Computed values

| Crystal | Case | Method | Remark | ΔE with respect to the energetically preferred structure of site symmetry 2 [eV] | Mean nearest-neighbour distance of phosphorus [Å] | P displacement from the substitutional site [Å] |
|---|---|---|---|---|---|---|
| In2O3 (Ia-3) with P on 6.25% of the In sites (1.9×10²¹ cm⁻³) | periodic array of neutral dopants, site beside 6 O, at the undoped r2SCAN lattice, a competing form, moved to the site beside 6 O, site symmetry -3 | r²SCAN | not checked against measurements | 1.05 | 1.776 | 0.00 |